PBEsol+D3(BJ) run on tetragonal CsSrBi (No. 129), at 3 GPa finished: volume = 39.6 Å³ per atom
PBEsol run on orthorhombic Ti5C2N3 (No. 71), -1.5% biaxial strain in the (001) plane finished: volume = 9.3 Å³ per atom